First-principles data

Mg2CdSe3 (Cmc21) was studied in r²SCAN+rVV10, where its ρ equals 4.11 g/cc, its formation energy with respect to competing phases equals 14 meV atom⁻¹ and its cohesive energy of the solid equals 3.39 eV per atom.